{"compound": "Mg2ZnO3", "space_group": "P-3m1", "system": "[0001] axis strained uniaxially by -2.4%", "method": "PBE", "lattice constant a [angstrom]": 3.044, "c-axis length [angstrom]": 7.217, "mass density [g/cm3]": 4.645, "avg. NN distance rNN [angstrom]": 2.119, "distance from zinc to the closest atom in its first coordination shell [angstrom]": 2.155, "largest Zn–ligand distance in the first coordination shell [angstrom]": 2.155}
{"compound": "Ti6IrAu", "space_group": "Pm-3", "method": "PBEsol", "lattice constant a [angstrom]": 4.994, "mass density [g/cm3]": 9.019, "avg. NN distance rNN [angstrom]": 2.542}
{"compound": "Sc2Ge2Te5", "space_group": "P-3m1", "system": "[1-100] axis strained uniaxially by +0.5%", "method": "rev-vdW-DF2", "lattice constant a [angstrom]": 4.184, "c-axis length [angstrom]": 17.04, "mass density [g/cm3]": 5.631, "avg. NN distance rNN [angstrom]": 2.917, "distance from tellurium to the closest atom in its first coordination shell [angstrom]": 2.844, "largest Te–ligand distance in the first coordination shell [angstrom]": 3.073}
{"compound": "GdYNi10", "space_group": "Pmmm", "method": "PBE+U", "lattice constant a [angstrom]": 3.955, "b lattice parameter [angstrom]": 4.881, "c-axis length [angstrom]": 8.463}